Calculated properties

Mn2Th2Si2C [C2/m]; r²SCAN; theoretical E_gap with SO coupling 0.00 eV
In3O4F [Cc]; r²SCAN; electron effective mass m_n* (density of states) 0.23 m_0; N_c at 300 K 2.8e+18 cm^-3; energy offset of the second conduction band from the first 3.57 eV; hole effective mass m_p* 5.2 m_0; valence-band density-of-states effective mass 9.2 m_0; effective DOS N_v (T = 300 K) 7e+20 cm^-3